DFT results

compound  symmetry  case  theory  remark  result
Br6 Cu2 Mn1  -  2D form  PBEsol  -  electron affinity 5.65 eV
Nb1 O2 P1 Ta2  Pm, no. 6  -  r2SCAN  -  density of states within about 0.2 eV of the Fermi level 0.341 states/eV per atom
cubic BZO  Pm-3m, no. 221  started as Amm2  rigid-ion Morse (force field)  -  energy relative to the P63/mmc structure -95.05 meV/atom
Ga3AlN3Sb  P3m1  +3% biaxial strain in the (0001) plane, other dimensions held  rev-vdW-DF2  doubtful  density of states within about 0.2 eV of the Fermi level 0.124 states/eV per atom